Simulation summary

Formula	Space group	System	Functional	Remark	ΔE_f [eV]
monoclinic In₃AlN₄	Pm, monoclinic	neutral N vacancy defect (site 3 of 4), 32-atom cell, from the pure elements	PBE+D3(BJ)	doubtful: it includes the strain energy of another functional's geometry	2.1
monoclinic CdZn₄Se₅	Cm, monoclinic	neutral Cd-on-Zn antisite (site 2 of 4), 30-atom cell, from the pure elements	PBEsol	-	0.3
Hf3Zr3CN5	Cm	neutral C-on-N antisite (site 5 of 5), 36-atom cell, from the pure elements	MS2	doubtful: it includes the strain energy of another functional's geometry	2.1
trigonal Li₂SnN₂	P3̄m1, trigonal	neutral Sn vacancy defect, 45-atom cell, from the pure elements	AM05	-	7.1
rhombohedral Ca3SiO5	R3m	neutral Ca vacancy (site 1 of 3), 27-atom cell, from the pure elements	r²SCAN	-	8.2
trigonal Si₃C	P3m1, trigonal	neutral Si vacancy defect (site 8 of 9), 36-atom cell, C-rich	rSCAN	doubtful: it includes the strain energy of another functional's geometry	0.3
BaTiO3	Amm2	neutral H interstitial, 30-atom cell, from the pure elements	PBE	-	1.2
triclinic BiSb₅Te₉	P1, triclinic	neutral Sb vacancy defect (site 5 of 5), 30-atom cell, from the pure elements	LDA	doubtful: it includes the strain energy of another functional's geometry	2.0